compound; symmetry; system; method; remark; smallest-magnitude principal value of the ¹¹B hyperfine tensor [MHz]; principal ¹¹B hyperfine coupling constant with the second-largest absolute value [MHz]; ¹¹B hyperfine tensor eigenvalue of largest magnitude [MHz]; core contribution to A_iso(¹¹B) [MHz]
h-BN; P63/mmc, No. 194; Si_B–O_N center, at the measured lattice, charge +1, spin 1/2, about Cs symmetry, nucleus: B with 2 N at 1.40 to 1.43 Å and 1 O at 1.47 Å, 2.68 Å from the atom with the most spin, mean of 2 alike; HSE06; in a test radical the isotropic part was over 25% off the all-electron value; 0.27; -1.70; -2.72; -0.13